## HfV6Ge6 (P6/mmm), W_{V} center, substitution level 1/18
WC results
theoretical electronic gap between occupied and empty levels: 0.000 eV

## ordered TiIn0.8Ga0.2 (P4/mmm), (110) slab, thickness t = 6.2 Å
DFT (r2SCAN) results
work function Φ: 4.18 eV

## YHBrI (P63mc), 2D slab, 1 monolayer
HSE06+D3 results
cleavage energy Ecl: 0.17 J m-2

## Pt5Ni4 (C2/m), (100) surface, 8.0 Å film
vdW-DF results
theoretical energy band gap: 0.00 eV

## Zn6SSe5 (Pmm2), neutral O interstitial, 24-atom cell, from the pure elements
r2SCAN+D3(BJ) results
defect formation energy: 0.11 eV

## HBiSe2O6 (Cc), 2D slab, 3-layer stack
rVV10 results
remark: doubtful
E_vac − E_CBM: 2.59 eV

## FeNi2 (Cmcm), (001) slab, thickness t = 3.5 Å
MACE-MPA-0 (machine-learned potential) results
surface energy σ: 2.09 J m-2

## Ca4Mg (I4/m)
MEAM (force field) results
V/N: 38.1 Å^3/atom

## Ti5TaCo4 (P4/mmm)
MACE-MPA-0 (machine-learned potential) results
remark: without LO-TO splitting
maximum zone-center phonon frequency (no LO-TO splitting): 298 cm⁻¹

## sulfur (C2/c)
rev-vdW-DF2 results
directionally averaged hole effective mass (harmonic mean): 0.404 m_e
GH: 9.56 GPa
E_Hill: 23.49 GPa
experiment: S (Fddd): Young's modulus = 19.5 GPa; S (amorphous, glassy): shear modulus = 2.1 GPa (273 K)

## Ca2ScOsO6 (P21/c), (010) surface, 11.2 Å film
DFT (r2SCAN) results
remark: not the ground state
surface energy σ: 1.58 J m-2

## YCoGe2 (Cmcm), (100) slab, thickness t = 10.2 Å
SG4 results
work function Φ: 4.05 eV

## Ta4SiSe8 (F-43m)
PET-MAD-S 1.6 (machine-learned potential) results
GH: 31.40 GPa
E_Hill: 82.56 GPa
stiffness matrix element C11: 117.9 GPa
stiffness matrix element C12: 52.36 GPa
stiffness matrix element C44: 30.51 GPa
Poisson's ratio (Hill): 0.315

## Hf3Zr3GeSi2 (P-62m)
hybrid DFT (HSE06) results
V/N: 19.5 Å^3/atom

## lanthanum vanadate (I41/a), (001) slab, thickness t = 11.9 Å
hybrid DFT (HSE06) results
theoretical minimum direct band gap: 4.626 eV

## InGa3P3As (Amm2), B_{Ga} center (next to 1 As and 3 P), substitution level 1/12
SevenNet-l3i5 (machine-learned potential) results
substitution energy: 1.46 eV

## CaRh2Ge2 (I4/mmm)
DFT (LDA) results
electronic density of states near the Fermi level (within about 0.4 eV): 0.366 states/eV per atom

## Lu3AlO6 (R-3), neutral v_{Al} center (site 2 of 2), 40-atom supercell
r2SCAN+D4 results
net spin magnetisation per cell: 3 μ_B
largest local magnetic moment (spin contribution): 0.243 μ_B

## LiNbO3-type zinc metatitanate, In_{Ti} center, substitution level 1/14
DFT-PBEsol results
theoretical largest eigenvalue gap in the neighborhood of the Fermi level: 2.929 eV
theoretical electronic gap between occupied and empty levels: 0.000 eV
experiment: undoped ZnTiO3 (R-3): band gap = 3.1 eV

## CoAu3Cu2Sn6 (C2/m), (100) surface, 6.5 Å film
hybrid DFT (HSE06) results
theoretical energy band gap: 0.00 eV

## CoPt5 (P-62m), (10-10) slab, thickness t = 8.2 Å
hybrid DFT (HSE06) results
electronic density of states near the Fermi level (within about 0.2 eV): 0.415 states/eV per atom
spin polarization near EF: -50.63 %
largest local magnetic moment (spin contribution): 2.579 μ_B

## Sc3Zr (Pmmn)
hybrid DFT (HSE06) results
theoretical energy band gap: 0.00 eV

## BeZnTe2 (P3m1), (11-20) surface, 4.1 Å film
hybrid DFT (HSE06) results
E_vac − E_CBM: 2.61 eV

## Y2HfP3 (I4/mmm), (100) slab, thickness t = 11.6 Å
hybrid DFT (HSE06) results
electronic density of states near the Fermi level (within about 0.2 eV): 0.263 states/eV per atom